Computed values

ZrSe2Cl2 (space group C2/m, No. 12), two-dimensional crystal, 1 ML | DFT-LDA | electron affinity 4.70 eV
Al2Ti6O (space group Fm-3m, No. 225), Pb dopant on a Ti site, 1/24 substitution | DFT (PBEsol) | substitution energy 2.71 eV